Simulation summary

Formula  Case  Functional  Remark  sum of As atomic spin populations [electrons]  sum of N atomic spin populations [electrons]  sum of Si atomic spin populations [electrons]
β-silicon nitride  arsenic-for-silicon substitution, net charge 0, electron spin 1/2, roughly Cs local symmetry  DD-PBE0 on HSE06 geometries  this charge is never the stable one  0.30  0.61  0.09